{"compound": "substitutional F atom in the top layer of Cu(100)", "system": "F moves off-site on relaxation", "method": "BEEF-vdW on rescaled rev-vdW-DF2 geometries", "remark": "the same calculation in rev-vdW-DF2 missed its lab check on pure metals", "substitution energy (F taken from gaseous HF minus ½ H2, Cu returned to solid Cu) [eV]": -0.12, "segregation energy (from the like site 5.4 Å deep, negative if this site is favored) [eV]": -1.83}
{"compound": "Mg in place of one Si atom 1.5 Å below the Si-terminated CoSi2(111) surface", "method": "BEEF-vdW on rescaled rev-vdW-DF2 geometries", "remark": "the same calculation in rev-vdW-DF2 missed its lab check on pure metals; the thin clean slab is slightly more stable with its upper planes slid; metastable, as the impurity lies lower away from the site", "substitution energy (Mg taken from solid Mg, Si returned to solid Si) [eV]": 1.34, "segregation energy (from the like site 6.1 Å deep, negative if this site is favored) [eV]": 0.13}